CClN (space group #59), 1.5 GPa; LDA; calculated bandgap energy 4.8 eV